Simulation summary

formula  space group  case  experiment  theory  result
rhombohedral Y₃C₂  R-3m  -  -  SevenNet-0 (machine-learned potential)  ΔHf -0.36 eV/atom
chalcopyrite CuGaS₂  -  +1.5% uniaxial strain along [100], other dimensions held  unstrained CuGaS2 (chalcopyrite, I-42d): band gap = 2.43 eV (direct)  GW (G0W0 from r2SCAN)  theoretical electronic band gap 1.60 eV
Ga5Te6  C2/m  -  -  MACE-MPA-0 (machine-learned potential)  B0 41 GPa
rock-salt BaS  -  +2.4% biaxial strain in the (111) plane  unstrained BaS (NaCl type, Fm-3m): smallest direct gap = 3.94 eV (single crystal, 2 K, direct gap at X point)  DFT-HSE06  theoretical Eg (direct) 3.272 eV